the gas-phase bond fission of MgBr(OH) yielding Mg(OH) + Br was studied in r²SCAN-D4//ωB97X-D3(BJ) (remark: not checked against measurements), where its bond dissociation energy at 0 K equals 4.15 eV.
cleavage of the RhF2–NH2 bond in gas-phase RhF2(NH2) was studied in r²SCAN-D4//ωB97X-D3(BJ) (remark: not checked against measurements; a ground state's spin is unsure), where its bond dissociation energy at 0 K equals 2.20 eV.
the gas-phase dissociation PH2(OSiMe3) → PH2 + OSiMe3 was studied in ωB97M-V//ωB97X-D3(BJ) (remark: not checked against measurements), where its bond dissociation energy at 0 K equals 3.99 eV.
OsCl → Os + Cl (gas phase) was studied in B2GP-PLYP-D3(BJ)//ωB97X-D3(BJ) (remark: not checked against measurements; includes a large, rough spin-orbit shift), where its bond dissociation energy at 0 K equals 3.53 eV.